{"formula": "Pd2CoLa6(011) slab", "sg": "P2_1/c, no. 14", "xc": "PET-MAD, on structures that it relaxed and DFT didn't", "remark": "on (011), with the saddle 0.23 eV below the gas", "H2 dissociation barrier starting from the gas-phase molecule, with energies and relaxed structures from a machine-learned interatomic potential [eV]": 0.00}
{"formula": "Al2CuRh(110) slab", "sg": "Fm-3m, no. 225", "xc": "PET-MAD, on structures that it relaxed and DFT didn't", "remark": "on (110), next to Rh", "H2 dissociation barrier starting from the gas-phase molecule, with energies and relaxed structures from a machine-learned interatomic potential [eV]": 0.19, "MLIP transition-state energy for H2 dissociation on MLIP-relaxed structures [eV]": 0.19}
{"formula": "TaFeSr2O6(11-1) slab", "sg": "P2_1/c, no. 14", "xc": "PET-MAD, on structures that it relaxed and DFT didn't", "remark": "on (11−1), next to Fe and O", "H2 dissociation barrier starting from the gas-phase molecule, with energies and relaxed structures from a machine-learned interatomic potential [eV]": 0.20, "ΔE‡(H2* dissociation, MLIP//MLIP) [eV]": 0.38, "MLIP transition-state energy for H2 dissociation on MLIP-relaxed structures [eV]": 0.20, "MLIP energy of adjacent coadsorbed H2 fragments (MLIP-relaxed structures) [eV]": 0.12}
{"formula": "NiNbP(210) slab", "sg": "Pnma, no. 62", "xc": "PET-MAD, on structures that it relaxed and DFT didn't", "remark": "on (210), with the saddle 0.01 eV below the gas", "H2 dissociation barrier starting from the gas-phase molecule, with energies and relaxed structures from a machine-learned interatomic potential [eV]": 0.00}
{"formula": "CoLaGeN(001) slab", "sg": "P4/nmm, no. 129", "xc": "PET-MAD, on structures that it relaxed and DFT didn't", "remark": "on the LaN side of (001), with the saddle 0.04 eV below the gas", "H2 dissociation barrier starting from the gas-phase molecule, with energies and relaxed structures from a machine-learned interatomic potential [eV]": 0.00}
{"formula": "SnPd2As(100) slab", "sg": "P2_1/c, no. 14", "xc": "PET-MAD, on structures that it relaxed and DFT didn't", "remark": "on (100), next to As", "H2 dissociation barrier starting from the gas-phase molecule, with energies and relaxed structures from a machine-learned interatomic potential [eV]": 0.74, "MLIP transition-state energy for H2 dissociation on MLIP-relaxed structures [eV]": 0.74, "MLIP energy of adjacent coadsorbed H2 fragments (MLIP-relaxed structures) [eV]": 0.11}
{"formula": "Ni12Mn3Sb(001) slab", "sg": "P4/mmm, no. 123", "xc": "PET-MAD, on structures that it relaxed and DFT didn't", "remark": "on (001), with the saddle 0.03 eV below the gas", "H2 dissociation barrier starting from the gas-phase molecule, with energies and relaxed structures from a machine-learned interatomic potential [eV]": 0.00}
{"formula": "SrIrGa3", "sg": "Cmcm", "case": "(110) surface", "xc": "PET-MAD, on structures that it relaxed and DFT didn't", "remark": "on (110), next to Ga, Ir and Sr", "H2 dissociation barrier starting from the gas-phase molecule, with energies and relaxed structures from a machine-learned interatomic potential [eV]": 0.83, "MLIP transition-state energy for H2 dissociation on MLIP-relaxed structures [eV]": 0.83}
{"formula": "FeB (iron monoboride)", "sg": "Cmcm, no. 63", "case": "(111) slab", "xc": "PET-MAD, on structures that it relaxed and DFT didn't", "remark": "on (111), with the saddle 0.58 eV below the gas", "H2 dissociation barrier starting from the gas-phase molecule, with energies and relaxed structures from a machine-learned interatomic potential [eV]": 0.00}
{"formula": "Ir3Se8(02-21) slab", "sg": "R-3, no. 148", "xc": "PET-MAD, on structures that it relaxed and DFT didn't", "remark": "on the first side of (02−21), with the saddle 0.09 eV below the gas", "H2 dissociation barrier starting from the gas-phase molecule, with energies and relaxed structures from a machine-learned interatomic potential [eV]": 0.00}
{"formula": "Pd3Te2(110) slab", "sg": "Cmcm, no. 63", "xc": "PET-MAD, on structures that it relaxed and DFT didn't", "remark": "on (110), next to Pd", "H2 dissociation barrier starting from the gas-phase molecule, with energies and relaxed structures from a machine-learned interatomic potential [eV]": 0.38, "MLIP transition-state energy for H2 dissociation on MLIP-relaxed structures [eV]": 0.38, "MLIP energy of adjacent coadsorbed H2 fragments (MLIP-relaxed structures) [eV]": -0.01}
{"formula": "Ni5Be4Zn", "sg": "P4/mmm", "case": "(001) surface", "xc": "PET-MAD, on structures that it relaxed and DFT didn't", "remark": "on (001), nearest to Ni", "H2 dissociation barrier starting from the gas-phase molecule, with energies and relaxed structures from a machine-learned interatomic potential [eV]": 0.48, "MLIP transition-state energy for H2 dissociation on MLIP-relaxed structures [eV]": 0.48}
{"formula": "U2LuO2Se3(001) slab", "sg": "I4/mmm, no. 139", "xc": "PET-MAD, on structures that it relaxed and DFT didn't", "remark": "on the LuSe side of (001), next to Lu", "H2 dissociation barrier starting from the gas-phase molecule, with energies and relaxed structures from a machine-learned interatomic potential [eV]": 0.525, "MLIP transition-state energy for H2 dissociation on MLIP-relaxed structures [eV]": 0.52, "MLIP energy of adjacent coadsorbed H2 fragments (MLIP-relaxed structures) [eV]": -1.50}
{"formula": "In2Pt3(0001) slab", "sg": "P6_3/mmc, no. 194", "xc": "PET-MAD, on structures that it relaxed and DFT didn't", "remark": "on (0001), next to Pt", "H2 dissociation barrier starting from the gas-phase molecule, with energies and relaxed structures from a machine-learned interatomic potential [eV]": 0.20, "MLIP transition-state energy for H2 dissociation on MLIP-relaxed structures [eV]": 0.20, "MLIP energy of adjacent coadsorbed H2 fragments (MLIP-relaxed structures) [eV]": -0.53}